{"compound": "V7Mn8Ge", "space_group": "Pm-3m", "method": "DFT-r2SCAN", "average volume per atom [A^3/atom]": 13}